Simulation summary

Within BLYP, the (11-20) surface of RuNi2Cu in R3m (7.7 Å film) is found to have a density of electronic states g(E) within roughly 0.2 eV on either side of the Fermi level of 1.425 states/eV per atom, a spin polarization near E$_F$ of -26.29 % and a maximum local spin moment of 0.937 μB.
Within DFT (PBEsol), the (11-20) surface of ZrNiCuAl in P-6m2 (10.3 Å film) is found to have a density of electronic states g(E) within roughly 0.2 eV on either side of the Fermi level of 0.736 states/eV per atom.
the IrRhZnGa (110) surface in F$\bar{4}$3m (6.3 Å thick) was studied in HSE06 hybrid DFT, where its density of electronic states g(E) within roughly 0.2 eV on either side of the Fermi level equals 0.358 states/eV per atom.
Within HSE06 hybrid DFT, the ZrNbNiP (010) surface in P2$_1$/m (8.9 Å thick) is found to have a density of electronic states g(E) within roughly 0.2 eV on either side of the Fermi level of 0.620 states/eV per atom.
A thin film exposing the (0001) face of Mn$_3$Co (ca. 8 Å thick, outermost cobalt exchanged for ruthenium) was studied in DFT (PBEsol), where its density of electronic states g(E) within roughly 0.2 eV on either side of the Fermi level equals 1.050 states/eV per atom.
The (10-10) surface of PtNi3 in R-3m (5.3 Å film) was studied in DFT (PBEsol), where its density of electronic states g(E) within roughly 0.2 eV on either side of the Fermi level equals 1.729 states/eV per atom, its spin polarization near E$_F$ equals -71.29 % and its maximum local spin moment equals 0.856 μB.
Within mBEEF, the (100) surface of Cu2GeSSe2 in Imm2 (11.7 Å film) is found to have a density of electronic states g(E) within roughly 0.2 eV on either side of the Fermi level of 0.405 states/eV per atom.
Y$_5$Bi$_4$Te in I4/m was studied in r2SCAN meta-GGA, where its density of electronic states g(E) within roughly 0.2 eV on either side of the Fermi level equals 0.215 states/eV per atom.
the Mg$_3$PtAl$_3$Ge$_2$ (10$\bar{1}$0) surface in P$\bar{6}$2m (17.5 Å thick) was studied in HSE06 hybrid DFT, where its density of electronic states g(E) within roughly 0.2 eV on either side of the Fermi level equals 0.198 states/eV per atom.
Within DFT (PBEsol), the Zr$_3$C$_2$N (10$\bar{1}$0) surface in P$\bar{3}$m1 (11.4 Å thick) is found to have a density of electronic states g(E) within roughly 0.2 eV on either side of the Fermi level of 0.503 states/eV per atom.
Within DFT (PBEsol), the NaBa$_2$RuO$_6$ (110) surface in Fm$\bar{3}$m (5.8 Å thick) is found to have a density of electronic states g(E) within roughly 0.2 eV on either side of the Fermi level of 0.346 states/eV per atom, a spin polarization near E$_F$ of 57.18 % and a maximum local spin moment of 0.452 μB.
the Ta$_2$WMoC$_4$ (11$\bar{2}$0) surface in P3m1 (5.9 Å thick) was studied in HSE06 hybrid DFT, where its density of electronic states g(E) within roughly 0.2 eV on either side of the Fermi level equals 0.429 states/eV per atom.
HoRh$_2$B$_2$C in I4/mmm was studied in HSE06 hybrid DFT (remark: not the ground state), where its density of electronic states g(E) within roughly 0.2 eV on either side of the Fermi level equals 0.212 states/eV per atom, its spin polarization near E$_F$ equals 0.24 % and its maximum local spin moment equals 4.015 μB.
Within DFT (PBEsol), manganese aluminum in I4$_1$/amd is found to have a density of electronic states g(E) within roughly 0.2 eV on either side of the Fermi level of 0.690 states/eV per atom, an average Fermi velocity of 3.266 10⁵ m/s, a spin polarization near E$_F$ of -7.67 % and a maximum local spin moment of 2.602 μB. Measurements on MnAl (τ, P4/mmm) find an ordered moment of 1.94 μB (for Mn).
the La$_3$IrPd$_2$Sn$_3$ (10$\bar{1}$0) surface in P$\bar{6}$2m (19.6 Å thick) was studied in HSE06 hybrid DFT, where its density of electronic states g(E) within roughly 0.2 eV on either side of the Fermi level equals 0.300 states/eV per atom.
Within HSE12s, the Ti$_4$Ru$_5$Ga (110) surface in P4/mmm (4.3 Å thick) is found to have a density of electronic states g(E) within roughly 0.2 eV on either side of the Fermi level of 0.809 states/eV per atom.
Within r2SCAN meta-GGA, the CaPdAuGa$_2$ (100) surface in P4/nmm (8.4 Å thick) (remark: doubtful) is found to have a density of electronic states g(E) within roughly 0.2 eV on either side of the Fermi level of 0.611 states/eV per atom.
TmPtSb in F-43m was studied in DFT-LDA, where its density of electronic states g(E) within roughly 0.2 eV on either side of the Fermi level equals 5.440 states/eV per atom, its average Fermi velocity equals 0.453 10⁵ m/s, its spin polarization near E$_F$ equals -92.36 % and its maximum local spin moment equals 1.531 μB.
the MoMn$_2$B$_4$ (100) surface in Immm (6.0 Å thick) was studied in HISS, where its density of electronic states g(E) within roughly 0.2 eV on either side of the Fermi level equals 0.219 states/eV per atom, its spin polarization near E$_F$ equals -4.91 % and its maximum local spin moment equals 3.529 μB.
the Ba$_2$AuSi (11$\bar{2}$0) surface in R3m (4.4 Å thick) was studied in DFT (PBEsol) (remark: doubtful), where its density of electronic states g(E) within roughly 0.2 eV on either side of the Fermi level equals 0.667 states/eV per atom.
Within AM05, CaLa$_4$N$_4$ in I4/m is found to have a density of electronic states g(E) within roughly 0.2 eV on either side of the Fermi level of 0.569 states/eV per atom.
Within DFT (PBEsol), the (010) surface of Ba2PtAs2 in C2/m (6.4 Å film) is found to have a density of electronic states g(E) within roughly 0.2 eV on either side of the Fermi level of 0.427 states/eV per atom.
Within DFT (PBEsol), a thin film exposing the (10$\bar{1}$0) face of Pd$_6$Sn$_2$Si (thickness ≈ 12 Å, indices referred to the ordered cell, Pt substituted for the outermost Pd) is found to have a density of electronic states g(E) within roughly 0.2 eV on either side of the Fermi level of 0.295 states/eV per atom.
Within SCAN+rVV10, Co$_2$AuSn$_4$ in R$\bar{3}$m is found to have a density of electronic states g(E) within roughly 0.2 eV on either side of the Fermi level of 0.482 states/eV per atom.
Zr2N in I41/amd was studied in MS1, where its density of electronic states g(E) within roughly 0.2 eV on either side of the Fermi level equals 0.397 states/eV per atom.
the Ta$_3$Mo$_2$Rh (010) surface in Cmmm (20.1 Å thick) was studied in mBEEF, where its density of electronic states g(E) within roughly 0.2 eV on either side of the Fermi level equals 0.673 states/eV per atom.
A sheet of 2H-NbTe2 in P63/mmc (1 layer) was studied in HSE06+D3(BJ), where its density of electronic states g(E) within roughly 0.2 eV on either side of the Fermi level equals 0.801 states/eV per atom.
Within r2SCAN meta-GGA, Ba$_4$Sr$_3$Ca$_2$ in C2/m is found to have a density of electronic states g(E) within roughly 0.2 eV on either side of the Fermi level of 1.412 states/eV per atom.
Within DFT-LDA, the Ni$_4$Al (001) surface in I4/m (3.5 Å thick) is found to have a density of electronic states g(E) within roughly 0.2 eV on either side of the Fermi level of 1.502 states/eV per atom.
the ordered TiIn$_{0.8}$Ga$_{0.2}$ (110) surface in P4/mmm (4.1 Å thick) was studied in r2SCAN meta-GGA, where its density of electronic states g(E) within roughly 0.2 eV on either side of the Fermi level equals 2.062 states/eV per atom.
Within r2SCAN+SOC, Fe$_5$As in Cmmm is found to have a density of electronic states g(E) within roughly 0.2 eV on either side of the Fermi level of 0.501 states/eV per atom, a maximum local spin moment of 2.687 μB and a magnitude of the largest atomic orbital magnetic moment of 0.053 μB.
Within DFT-LDA, a thin film exposing the (100) face of KAgF$_5$ (thickness ≈ 13 Å, indices referred to the ordered cell, Br substituted for the outermost F) is found to have a density of electronic states g(E) within roughly 0.2 eV on either side of the Fermi level of 0.410 states/eV per atom.